First-principles data

Formula; Space group; Case; Functional; Remark; Surface energy [J/m2]; measured
MgYAl (10-10); P63/mmc, #194; 4.4-Å-thick slab; r²SCAN; -; 1.40; -
ZnTe; P6422; (11-20) surface, 7.1 Å film; PET-OMat-S (machine-learned potential); -; 0.25; ZnTe (F-43m): surface energy 0.56 J/m² ((110) face, fracture energy, fracture experiments)
Sc4OsCl4 (110); C2/c, #15; 15.9-Å-thick slab; OFR2; doubtful: it includes the strain energy of another functional's geometry; 0.24; -
Ir2Rh (001); Immm, #71; 12.1-Å-thick slab; HSE; doubtful: it includes the strain energy of another functional's geometry; 3.53; -
Ca3PdNi (010); P21/m, #11; 6.2-Å-thick slab; optPBE-vdW; doubtful: it includes the strain energy of another functional's geometry; 0.76; -
W2Mo13 (100); P-1, #2; 10.2-Å-thick slab; MACE-MPA-0 (machine-learned potential); -; 3.15; -
CrNi4 (100); I4/m, #87; 8.3-Å-thick slab; GGA-PBEsol; doubtful; 3.28; -
PtCu3 (11-20); R-3m, #166; 5.3-Å-thick slab; MACE-MPA-0 (machine-learned potential); -; 1.62; -
Ir2Pd3 (10-11); R-3m, #166; 4.7-Å-thick slab; GGA-PBEsol; -; 2.33; -
ScGe2 (100); Cmcm, #63; 7.7-Å-thick slab; PET-OMat-S (machine-learned potential); -; 1.27; -
MgCd4Te5 (11-20); R3m, #160; 9.2-Å-thick slab; HSE; -; 0.25; -
RuB (110); I41md, #109; 6.0-Å-thick slab; PET-MAD-S 1.6 (machine-learned potential); -; 3.15; -
Ge2SeTe (010); Cm, #8; 6.1-Å-thick slab; HSE; -; 0.34; -
RbPtO6I (11-20); P312, #149; 7.8-Å-thick slab; vdW-DF2; doubtful: it includes the strain energy of another functional's geometry; 0.63; -
Sr2N2Cl (010); C2/c, #15; 6.1-Å-thick slab; r²SCAN; -; 0.71; -
CaMgYZn; P4mm; (110) surface, 5.0 Å film; DFT-LDA; doubtful: it includes the strain energy of another functional's geometry; 0.86; -
KNCO; R3m; (11-20) surface, 6.2 Å film; HSE; -; 0.17; -
LiInSi2O6 pyroxene (001); -; 7.6-Å-thick slab; HSE; doubtful: the cell's symmetry or starting geometry may have kept it from a lower structure; 1.42; -
CsIBr2 (11-20); R-3m, #166; 9.6-Å-thick slab; rev-vdW-DF2; doubtful: it includes the strain energy of another functional's geometry; 0.16; -
Au4In2SnSb (100); I4/mmm, #139; 11.2-Å-thick slab; HISS; doubtful: it includes the strain energy of another functional's geometry; 0.42; -
NpOSe (100); P4/nmm, #129; 7.6-Å-thick slab; SOGGA; doubtful: it includes the strain energy of another functional's geometry; 1.12; -
RuCuAl3; I4mm; (110) surface, 4.4 Å film; DFT-LDA; doubtful: it includes the strain energy of another functional's geometry; 1.78; -
MgH2OCl2; Pnma; (001) surface, 11.3 Å film; r²SCAN; -; 0.95; -
Cu8Se (100); I4/mmm, #139; 3.9-Å-thick slab; HSE; doubtful: it includes the strain energy of another functional's geometry; 1.38; -